DFT results

Cu2InSb [P-6m2], (11-20)-oriented surface, 10.5 Å slab | r2SCAN+rVV10 | work function 4.64 eV
CoIrSi2, slab model of the (001) surface, around 9 angstroms thick, outermost iridium swapped out for platinum | PBE | work function 4.78 eV
Sb2SeTe2, neutral Sb vacancy (next to 6 Te) in a sheet, 35-atom cell | PBEsol (remark: doubtful) | work function 5.41 eV
PtSn3Te8 [P-3m1], (10-10)-oriented surface, 3.7 Å slab | PBEsol | work function 4.66 eV
monoclinic CoGe [C2/m], (110) surface, 10.6 Å film | r²SCAN | work function 4.83 eV
β-N4Sn3, (10-10)-oriented surface, 7.6 Å slab | PBE+D3 | work function 5.69 eV
IrRu [P-6m2], (11-20)-oriented surface, 9.6 Å slab | PBE | work function 4.73 eV
S2Ti [P-3m1], ultrathin sheet, number of layers: 3 | PBE+D3(BJ) | work function 5.83 eV
HfRu2Sc [P4/mmm], (110)-oriented surface, 4.6 Å slab | PBEsol | work function 4.32 eV
Cu2Ni [I4/mmm], (001)-oriented surface, 10.6 Å slab | PBE | work function 4.65 eV
CuO [P42/mmc], (101)-oriented surface, 5.0 Å slab | PBE | work function 5.06 eV [measured: CuO (C2/c): work function = 5.34 eV (photoemission)]
N2NbZr [P-6m2], (11-20)-oriented surface, 7.7 Å slab | PBE | work function 3.81 eV
NTa2 [P-3m1], (10-10)-oriented surface, 5.4 Å slab | PBE | work function 4.07 eV
Sb2Ti [I4/mcm], (101)-oriented surface, 8.7 Å slab | LDA | work function 4.23 eV
HfPdSi [Pnma], (010)-oriented surface, 5.8 Å slab | AM05 | work function 4.06 eV
Bi2GeTe4 [R3m], ultrathin sheet, number of layers: 2 | rev-vdW-DF2 (remark: doubtful) | work function 4.45 eV